DFT results

Rb₂Fe₂P₂O₉ (No. 2) was studied in r²SCAN, where its largest spin moment on one atom equals 3.990 μB.
Within GGA-PBE, MnZnTi₂O₆ (No. 146) is found to have a largest spin moment on one atom of 4.328 μB.
Li₂NiCl₄ (No. 65) was studied in GGA-PBEsol, where its largest spin moment on one atom equals 1.451 μB.
Within GGA-PBEsol, Li2Cr3SeO8 (R-3m) (on the lattice of Li2Cr3TeO8) is found to have a largest spin moment on one atom of 2.625 μB.
Within GGA-PBE, LuCr₅Al₇ (No. 44) is found to have a largest spin moment on one atom of 0.010 μB.
Measurements on NiO (R-3m) find an ordered moment of 1.8 μB (NaCl type, rhombohedrally distorted, for Ni). NiO (No. 166) was studied in GGA-PBE, where its largest spin moment on one atom equals 1.363 μB.
Ba2Mn6O13 (C2/m) was studied in PBE+U, where its largest spin moment on one atom equals 3.530 μB.
Within HSE, a sheet of CrSe2 (remark: not the ground state) is found to have a largest spin moment on one atom of 2.950 μB.
A sheet of MnBi2S4 (+0.5% biaxial strain in its plane) was studied in AM05, where its largest spin moment on one atom equals 4.470 μB.
Within r²SCAN, spinel NiFeAlO₄ (No. 74) is found to have a largest spin moment on one atom of 4.110 μB.
Within r²SCAN+rVV10, NiP2SnSe6 (C2) is found to have a largest spin moment on one atom of 1.314 μB.
Within r²SCAN, Na₂NiF₅ (No. 12) is found to have a largest spin moment on one atom of 2.160 μB.
Within DFT-LDA, MoVS₂Se₂ (No. 156) (-2.4% biaxial strain in the (0001) plane) is found to have a largest spin moment on one atom of 0.491 μB.
In experiments on BaCoF4 (Cmc21), the ordered moment is 3.4 μB (for Co, 4.7 K). Within GGA-PBEsol, BaCoF₄ (No. 36) is found to have a largest spin moment on one atom of 2.677 μB.
NaCo4Sb12 (Im-3) was studied in GGA-PBE, where its largest spin moment on one atom equals 0.000 μB.
A nanosheet of ordered CrICl₀.₅Br₁.₅ was studied in PBEsol+U, where its largest spin moment on one atom equals 3.199 μB.
Within PBE+U, Co₃AsO₄F₃ (No. 146) is found to have a largest spin moment on one atom of 2.730 μB.
Within PBE+U, ScLaBiFeO₆ (No. 146) (remark: not the ground state) is found to have a largest spin moment on one atom of 4.347 μB.
A sheet of GeCrTe3 was studied in HSE03, where its largest spin moment on one atom equals 3.367 μB.
Within r²SCAN, Fe₃WO₆ (No. 2) is found to have a largest spin moment on one atom of 3.650 μB.
Within r²SCAN, a nanosheet of VSSe (+1% biaxial strain in its plane) is found to have a largest spin moment on one atom of 1.064 μB.
Mg₂₃Eu₆Si (No. 225) was studied in PBE+U, where its largest spin moment on one atom equals 6.760 μB.
Tl4HgVO5 (Cmcm) was studied in PBE+U, where its largest spin moment on one atom equals 0.940 μB.
Within PBE+U, Rb₂VGe₃O₉ (No. 176) is found to have a largest spin moment on one atom of 1.000 μB.